DFT results

P-4m2 phase of GaAlAs2 in which beryllium substitutes for 12.5% of the gallium atoms (1.4×10²¹ dopants per cm³), ordered alloy supercell, periodic charge-neutral doping, pristine r2SCAN lattice constants, SOC not included by HSE06 on r2SCAN geometries (remark: this method missed its lab check) -> rise of the absorption edge (undoped host with as many holes in rigid bands) 0.389 eV, optical effective mass (undoped host with as many holes in rigid bands) 0.494 m_e, unscreened plasma energy (undoped host with as many holes in rigid bands) 1.95 eV
NH2* + O* → NH* + OH* on Al-terminated NiAl(100) by harmonic transition-state theory on r2SCAN+rVV10//rev-vdW-DF2 (remark: the same calculation in rev-vdW-DF2 missed its lab check on barriers) -> log10 of the forward rate constant in s⁻¹ (200 °C, per site at unit coverages) -0.8, log10 of the forward rate constant in s⁻¹ (300 °C, per site at unit coverages) 1.6, log10 of the forward rate constant in s⁻¹ (400 °C, per site at unit coverages) 3.3, log10 of the backward rate constant in s⁻¹ (300 °C, per site at unit coverages) 8.5
gas-phase oxidative addition Rh(hfac)(CO)2 + N2H4 → Rh(hfac)(NH2)2(CO)2, hfac: hexafluoroacetylacetonate by ωB97X-D3(BJ) -> Hirshfeld charge on the Rh in the first reactant 0.25 e, N-N distance (reacting bond in the second reactant) 1.42 Å, N-N Mayer bond order (reacting bond in the second reactant) 1.08, Hirshfeld charge on the N at the reaction site in the second reactant -0.23 e
F-43m GaAs containing 3.4×10²⁰ cm⁻³ of Y_Ga defects (1.56% of Ga sites), periodic dopants in the neutral charge state, lattice vectors of the r2SCAN-relaxed undoped host, spin-orbit effects omitted by r²SCAN (remark: not checked against measurements) -> shift of the valence band edge on doping (aligned at the host's cores) -0.028 eV, spectral weight kept by the valence band edge 99 %, share of the valence band edge on Y 1.6 %, shift of the conduction band edge on doping (aligned at the host's cores) 0.018 eV, spectral weight kept by the conduction band edge 95 %, share of the conduction band edge on Y 0.1 %
amorphous In-Zn oxide (In:Zn = 2:1), O atom (neighbours Zn at 2.07 Å (which has 4 O), In at 2.14 Å (6 O), In at 2.18 Å (5 O), In at 2.25 Å (5 O)), defect-free, quenched sample 3 by HSE06 ΔSCF on r2SCAN geometries (remark: not checked against measurements; a learned potential made the glass) -> core-level O 1s binding-energy shift (relative to its element's mean in the defect-free film) 0.38 eV
amorphous multicomponent oxide with In, Ga and Zn cations in a mole ratio of 1:3:6, Zn atom (bonded to 5 O at 1.87 to 2.41 Å), defect-free, melt-quenched sample 8 by HSE06 on r2SCAN geometries (remark: such values missed their lab check; a learned potential made the glass) -> quadrupole coupling C_Q of ⁶⁷Zn -32.1 MHz
AlPt in P213, No. 198, antisite disorder, long-range order parameter S = 0.00, with 1 fully ordered and 0 fully disordered by r2SCAN on PBEsol geometries (remark: the lattice partly rebuilt itself on relaxing; a cell changed shape, which a film might not allow; not fully relaxed) -> rough share of the projected density of states at the Fermi level (on Al) 14 %, rough share of the projected density of states at the Fermi level (on Pt) 87 %
the reaction Si3H8* → SiH3SiHSiH3* + H* on Si-terminated NbSi2(10-12) precovered with 7.8 CH3 per nm², 1.53 nm² cell by optB88-vdW//rev-vdW-DF2 (remark: the same calculation in rev-vdW-DF2 missed its lab check on clean surfaces' barriers; the surface itself rearranges; it may split as it lands; the barrier may be too high, as the path starts above the reactants' lowest state; the layer rearranges into a higher form than its reference, and a lower one may exist; may include a further rebuilding of the surface) -> activation barrier from the adsorbed reactant 1.52 eV
SiI2OCH(CH3)2 adsorbed on Si/Ti-terminated Ti5Si3(0001) by optB88-vdW//rev-vdW-DF2 (remark: the same calculation in rev-vdW-DF2 missed its lab check; the program warned about an electronic state; some starts fell apart, so it may be short-lived) -> formation energy (against CH4(g), H2O(g), SiH4(g), HI(g) and H2(g)) -3.67 eV
pristine Cu(111), N atom (bonded to 2 C and Hf, and to Cu of the surface; one of 2 alike) of intact adsorbed Hf(NEtMe)4, surface coverage 0.67 nm⁻² by PBEsol ΔSCF on r2SCAN+rVV10 geometries (remark: not checked against measurements) -> core-level N 1s binding-energy shift (relative to N bonded to 2 C and Hf in gaseous Hf(NEtMe)4, after adding the adsorbate-free surface's work function) 0.23 eV
HfO2 on InGaZn4O7 (both amorphous), O vacancy with added 2 F (charge 0; 1.3 Å into the amorphous InGaZn4O7 from the interface; nearest its centre are F at 0.9 Å, F at 1.5 Å and Zn at 1.8 Å) in a stack by PBEsol on HSE06 geometries (remark: atoms' shifts narrowly missed their lab check; one small model of the interface) -> initial-state O 1s binding-energy shift caused by the defect (mean over 2 atoms 3.5 Å from the defect's centre) 0.01 eV, initial-state O 1s binding-energy shift caused by the defect (one atom 3.6 Å from the defect's centre) -0.17 eV, initial-state Zn 2p binding-energy shift caused by the defect (one atom 3.7 Å from the defect's centre) -0.06 eV, initial-state Ga 2p binding-energy shift caused by the defect (one atom 3.8 Å from the defect's centre) -0.07 eV, initial-state O 1s binding-energy shift caused by the defect (one atom 3.9 Å from the defect's centre) 0.03 eV, initial-state O 1s binding-energy shift caused by the defect (one atom 4.3 Å from the defect's centre) -0.21 eV
β-gallium oxide in C2/m, No. 12, Be–F complex (BeGa–FO), charge +1, spin 1/2, on the Ga site with 4 O at a mean 1.84 Å and the O site with 3 Ga at a mean 1.91 Å, about C1 symmetry, nucleus: Ga with 4 O at 1.82 to 1.87 Å, 3.38 Å from the atom with the most spin by DD-PBE0 on HSE06 geometries (remark: the isotropic part lacks core polarization) -> isotropic ⁶⁹Ga hyperfine coupling a -23.5 MHz, axial ⁶⁹Ga hyperfine coupling b (A∥ = a + 2b) 0.43 MHz
hydroxylated monoclinic-phase HfO2 (-111), OH site density 2.3 per nm² terminal plus 2.3 per nm² bridging, reaction O-AlMe(OiPr)* + H2O → O-Al(OH)(OiPr)* + CH4 (co-reactant's ligand exchange; following O-H* + AlMe2(OiPr) → O-AlMe(OiPr)* + CH4; the grafted Al is bonded to one O and one OH of the surface), 1.31 nm² supercell by transition-state theory on r2SCAN+rVV10 (remark: this method missed its lab check on barriers; a higher saddle may lie on the way; the barrier may be largely the molecule's release from another site) -> log10 of the rate of crossing the barrier in s⁻¹ (from the gas at 1 Torr, per free site, 400 °C) -1.1, log10 of the rate constant of crossing the barrier in s⁻¹ (from the adsorbed state, 100 °C) -9.8, log10 of the rate constant of crossing the barrier in s⁻¹ (from the adsorbed state, 200 °C) -5.1, log10 of the rate constant of crossing the barrier in s⁻¹ (from the adsorbed state, 300 °C) -2.0, log10 of the rate constant of crossing the barrier in s⁻¹ (from the adsorbed state, 400 °C) 0.1
N on O's site near the interface of amorphous SiO2 on amorphous InGaZnO4, 0.3 Å into the amorphous SiO2 from interface 1, at a site bonded to 1 In + 1 Si + 1 Zn, Fermi level at the VBM of amorphous InGaZnO4, against N2 molecules and O2 molecules by r²SCAN (remark: one site in one model; includes a wider rearrangement of the stack; not converged with the cell's size; not checked against measurements) -> formation energy (charge +3) 2.12 eV, formation energy (charge +2) 3.25 eV, formation energy (charge -1) 6.09 eV
amorphous gallium-zinc oxide (1:2 Ga:Zn), O atom (bonded to 1 Ga and 2 Zn; to 2 Ga and 2 Zn without the defect; 3.22 Å from the defect) at an O vacancy holding one H (charge -1; as H on metal; the missing O was bonded to 1 Ga and 2 Zn; nearest metals Zn at 1.3 Å, Zn at 2.0 Å, Ga at 2.7 Å, Ga at 3.2 Å and Ga at 3.4 Å) by r²SCAN (remark: not checked against measurements; a learned potential made the glass; metals trap two of the electrons, and in HSE06 such forms are almost never as stable as charge +1; without the cell's charged background, about 0.2 eV higher per unit of positive charge; with the core hole its sign may differ) -> initial-state O 1s binding-energy shift (relative to its element's mean in the defect-free film) -0.41 eV, initial-state O 1s binding-energy shift (relative to the same atom without the defect) -0.46 eV
Sc adatom on free-standing 1L 1H-WSe2 with one top-face Se atom exchanged for O by RPBE on r2SCAN+rVV10 geometries (remark: the same calculation in r2SCAN+rVV10 missed its lab check) -> binding energy (at its deepest site, against the free atom, positive if bound) 2.19 eV, energy relative to the free atom (at the transition state for passing through) 0.94 eV, energy relative to an adatom on the pristine sheet (at its deepest site) -1.28 eV, energy relative to an adatom on the pristine sheet (at the transition state for passing through) 1.85 eV
Zr-site co-substituted SrZrO3 perovskite (1 Sc + 1 Nb, 8-f.u. cell), stress-free P-1 cell, most stable atomic arrangement found by GGA-PBEsol (remark: not checked against measurements; its force constants are noisier than usual) -> lowest zone-center optical phonon (40-atom cell, no LO-TO splitting) 69 cm-1, highest zone-center optical phonon (40-atom cell, no LO-TO splitting) 784 cm-1
gas-phase dissociative ionization e⁻ + SbMe2(tBu) → SbMe(tBu) + CH3⁺ + 2 e⁻ by r2SCAN-D4//ωB97X-D3(BJ) (remark: not checked against measurements) -> thermochemical threshold energy at 0 K 12.45 eV
acidic In–P hydrolysis (cluster: In(OH)2(H2O)-PH2, model for: InP, etchant: aq. H3O⁺), hydrolytic pathway, 1 M etchant, 6 added explicit waters by B3LYP-D4/C-PCM (remark: this method missed its lab check; the metal has fewer neighbors than in many solids, so may react far more easily than its film; the metal may hold too few waters; ωB97M-V's barriers on metals are below measured ones) -> Gibbs energy rise at 25 °C (between the two points that set ωB97M-V's barrier) 70.3 kJ/mol
amorphous SiO2 of ordinary density, built by bond switching, reaction Si-O + HBr → Si-Br + H-O of one molecule with one Si-O bond, at one 1.62 Å bond picked for a low transition state, with the attacked Si bonded to 4 O, and the leaving O to 2 Si at an angle of 122° to the bond, before the molecule comes by r2SCAN+rVV10 (remark: the glass is a bond-switching model) -> Bader charge of the attacked Si 3.26 e, Bader charge of the leaving O -1.61 e
Si2CN4 in Aea2, Rh on C's site by r²SCAN -> distance from the Rh atom to its nearest neighbour, C (charge -4) 1.96 Å, displacement of the Rh atom from the lattice site (charge -4) 1.80 Å
gaseous Mg(EtCp)F, name: (ethylcyclopentadienyl)fluoromagnesium by B2GP-PLYP-D3(BJ)//ωB97X-D3(BJ) (remark: not checked against measurements) -> vertical ionization energy 8.78 eV, adiabatic ionization energy 8.40 eV, adiabatic electron affinity 0.18 eV, anion vertical detachment energy 0.92 eV
ligand-exchange intermediate for Ti(CH3)Cl3(g) + AlH(CH3)2(g) → TiHCl3(g) + Al(CH3)3(g), on the singlet surface, new bonds made with the old ones still present by r2SCAN-D4//ωB97X-D3(BJ) (remark: not checked against measurements) -> enthalpy at 298 K relative to the separated reactants -56.7 kJ/mol
Co2Si in Pnma, randomly placed Si vacancies, 12.0 per 100 lattice sites, or 36% of the Si sites, begun with parallel moments by r2SCAN on PBEsol geometries (remark: any ferromagnetism of this host is weak, and may not be real; the lattice partly rebuilt itself on relaxing; a cell changed shape, which a film might not allow; not fully relaxed; this functional tends to overestimate metals' moments) -> mean size of an atom's magnetic moment 1.05 μB, largest size of an atom's magnetic moment 2.02 μB
β-Ga2O3(100) slab in vacuum (6 cation layers, bulk space group C2/m), indexed on a 12.2 × 3.0 × 5.8 Å cell, 2×1 cell, bare, doped with 1 Si for Ga and 1 N for O per 35 Å² cell, dopants in the middle layers by r2SCAN+rVV10 (remark: not checked against measurements) -> shortest distance from Si to N 1.72 Å, mean change in the bond vectors far from the dopants 0.01 Å
the reaction Rh(hfac)(CO)2* → Rh(CF3C(O)CC(CF3)O)(CO)2* + H* on Rh(111) precovered with 10.2 Si per nm², 1.57 nm² cell, hfac: hexafluoroacetylacetonate by RPBE//rev-vdW-DF2 (remark: the surface itself rearranges; the barrier may be too high, as the path starts above the reactants' lowest state) -> activation barrier from the adsorbed reactant 0.77 eV
short-circuited Ir(111)/Hf0.5Zr0.5O2(111)/Ir(111) capacitor with the film in the ferroelectric Pca2_1 phase, 6 cation planes thick, ordered alloy, fcc Ir strained to fit the film, abrupt single-domain model, polarization counted from cubic fluorite, with 1 O removed for each outermost cation at its top interface, polarized away from the top interface by LDA on r2SCAN+rVV10 geometries (remark: the same calculation in HSE06 missed its lab check) -> electron barrier (interface that the polarization points away from) 1.34 eV, electron barrier (interface that the polarization points toward) 1.83 eV, hole barrier (interface that the polarization points away from) 2.62 eV, hole barrier (interface that the polarization points toward) 2.14 eV
the aqueous cleavage of the Si-O bond of Si(CH3)2(OH)-OH (a cluster model of a low-k organosilicate) by acid hydrolysis with H3O⁺, 3 further explicit waters, etchant at 1 mol/L, associative path by PBE0-D3(BJ)/SMD//B3LYP-D4 (remark: this method missed its lab check; the change with temperature is unreliable; probably too high, as the hydronium must stay beside the bond) -> log10 of the Eyring rate per bond in s⁻¹ (80 °C, 1 mol/L of etchant) -0.3, log10 of the Eyring rate per bond in s⁻¹ (160 °C, 1 mol/L of etchant) 0.3
amorphous indium-zinc oxide (1:5 In:Zn), Zn atom (neighbours O at 1.87, 1.96, 2.04, 2.07 and 2.45 Å; nearest metal Zn at 2.74 Å; 3.59 Å from the defect) at interstitial H (charge +1; as a hydroxyl; nearest metals Zn at 2.2 Å, Zn at 2.3 Å, Zn at 2.4 Å, Zn at 2.5 Å and Zn at 2.6 Å) by r²SCAN (remark: such values missed their lab check; a learned potential made the glass) -> quadrupole coupling C_Q of ⁶⁷Zn -27.7 MHz, field-gradient asymmetry η 0.12
Cl-adsorbed In0.5Ga0.5As(110) (θ = 12.3 Cl/nm², initially adsorbate-free surface), reaction HCl(g) → Cl(surface) + 1/2 H2(g), 1.46 nm² supercell by rev-vdW-DF2//r2SCAN+rVV10 (remark: r2SCAN+rVV10 missed its lab check on metals; a rebuilt layer, which a real surface needn't reach; the alloy is an ordered stand-in) -> mean reaction energy (from zero up to this coverage) -0.67 eV
amorphous multicomponent oxide with In, Ga and Zn cations in a mole ratio of 2:1:2, Zn atom (bonded to 4 O; 3.50 Å from the defect) at an O vacancy holding one H (charge -1; as H on metal; the missing O was bonded to 1 In, 1 Ga and 1 Zn; nearest metals Ga at 1.5 Å, Zn at 1.9 Å, In at 2.0 Å, Zn at 3.4 Å and Zn at 3.7 Å) by r²SCAN (remark: such values missed their lab check; a learned potential made the glass; it may ionize in a larger cell; metals trap two of the electrons, and in HSE06 such forms are almost never as stable as charge +1) -> quadrupole coupling C_Q of ⁶⁷Zn -16.1 MHz, field-gradient asymmetry η 0.58
periclase (magnesium oxide), Ga–Ti complex (GaMg–TiMg), charge 0, spin 1/2, about C2v symmetry, nucleus: Ti with 6 O at 2.05 to 2.34 Å, part of the defect and with the most spin by HSE (remark: transition-metal guests' couplings missed their lab check; this charge is never the stable one; much of the isotropic part may be the PAW potential's error; the orbital term is left out, and may be large) -> isotropic ⁴⁷Ti hyperfine coupling a 35.4 MHz